a free-standing (100) film of 6 cation layers cut from polar orthorhombic (Pca21) ZrO2, polar axis c, 1×2 cell, bare, doped with 1 Al for Zr and 1 interstitial H per 51 Å² cell, dopants in the outermost cation layer | one-shot HSE06 on r2SCAN+rVV10 orbitals and geometries (remark: the same calculation in r2SCAN+rVV10 missed its lab check; the doped film is only metastable; the doped film is only metastable with the dopants in the middle) | segregation energy from the film's middle (negative if favorable) -1.702 eV per Al
M-phase (P21/c) HfO$_2$ (-111) film with 6 layers of metal ions and vacuum on both sides, bare, doped with 1 Al for Hf and 1 F for O per 44 Å² cell, dopants in the outermost cation layer | r2SCAN+rVV10 (remark: this method missed its lab check) | segregation energy from the film's middle (negative if favorable) -1.075 eV per Al